When the band of the O-H stretch of weakly hydrogen-bonded OH bonded to Si (the higher in wavenumber of 2 such; one mode per cell) at the reacting site before the step Mg-O-H* + Hf(NMe2)4 → Mg-O-Hf(NMe2)3* + HNMe2 (earlier: MgCp2 binds at O-H and loses Cp as CpH, then H2O replaces the grafted group's Cp with OH, releasing CpH) on α-cristobalite SiO2(101) with a single-silanol density of 4.9 nm⁻² (cell area 1.6 nm²) is calculated with DFT (PBEsol) (remark: other bonds also changed, which the equation doesn't show), the average bond length for the stretching mode is 0.983 angstrom.